First-principles data

| Crystal | Symmetry | System | Method | Result |
|---|---|---|---|---|
| K5CuSb2 | R-3m | -2.4% biaxial strain in the (0001) plane | PBEsol | volume 33.4 Å³ per atom |
| TiWO₅ | Pmn2₁ | - | PET-OMAD-S (machine-learned potential) | bulk modulus 148 GPa |